First-principles data

DFT-PBE run on ordered Hf0.5Ti0.5SnO4 (P3m1) (remark: doubtful: the cell and its end members may not have kept one structure) finished: E_mix (ref. HfTi3O8 and HfSn3O8, both P3m1) = -24.85 meV per atom